r²SCAN+rVV10 predicts that hafnium ditelluride (P6$_3$mc) (biaxial ε$_∥$ = -1%, (0001) plane) has a strain normal to the (0001) plane of 0.544 %.